1. InGaZnO4 in P2/m, interstitial F next to interstitial F, Ga and Zn ordered in rows, charge -2, on the O site with 2 Ga at 1.90 Å and 2 Zn at 1.99 to 2.34 Å: DFT-r2SCAN (remark: such values missed their lab check, which had only other elements) initial-state ΔBE(Zn 2p) vs. defect-free crystal (single atom at r = 3.8 Å from defect center) -0.72 eV
2. zincite (ZnO), indium-nitrogen pair (In_Zn–N_O), charge state 0: DFT-r2SCAN (remark: such values missed their lab check, which had only other elements) initial-state chemical shift of the Zn 2p binding energy with respect to the defect-free host, averaged over 3 atoms located 2.4 Å from the center of the defect -0.16 eV, initial-state ΔBE(Zn 2p) vs. defect-free crystal (single atom at r = 4.1 Å from defect center) -0.09 eV